{"formula": "CuAu-ordered GaAlAs₂", "sg": "P4̄m2", "case": "iridium atom occupying a gallium lattice site, ordered phase of the alloy", "xc": "r²SCAN with HSE06 band edges", "remark": "spin-orbit coupling matters here, and is left out; less sure for a partly filled d or f shell; a charge may not be stable", "transition level above valence band (+2/+1) [eV]": 0.28, "transition level below conduction band (+2/+1) [eV]": 1.57}
{"formula": "zinc-blende BP", "sg": "F-43m", "case": "Sc on B's site", "xc": "r²SCAN with HSE06 band edges", "remark": "not converged with the cell's size; less sure for a partly filled d or f shell", "transition level above valence band (+2/+1) [eV]": 0.32, "transition level below conduction band (+2/+1) [eV]": 1.64}